Calculated properties

Q: What does rVV10 give for PbBi2S4 (space group R-3m)?
A: The m_h* (harmonic average over directions) is 0.418 m₀, the shear modulus (VRH average) is 23.83 GPa, the polycrystalline Young's modulus (Hill) is 59.98 GPa, the elastic constant C11 is 90.86 GPa and the elastic constant C12 is 27.46 GPa.

Q: What does DFT-HSE06 give for Ta substituting for Ge in Ga2GeO5 (space group Pnnm) (1 in 4) (remark: doubtful: it includes the strain energy of another functional's geometry)?
A: The substitution energy is -0.92 eV.

Task: estimate the r²SCAN+SOC result for the point defect Re(Cu) in Cu3Sn (space group P63/mmc) (1-in-18 replacement).
Answer: mean density of states in a window of roughly ±0.4 eV centred on E_F 0.336 states/eV per atom

Q: What does DFT-HSE06 give for a (100) thin film of SrMnSi (around 10 Å in thickness, indices relative to the ordered structure's axes, outermost Sr exchanged for Ca)?
A: The mean density of states in a window of roughly ±0.2 eV centred on E_F is 0.336 states/eV per atom, the spin polarization near the Fermi level is -4.95 % and the largest single-site spin moment (m_max) is 3.551 Bohr magnetons.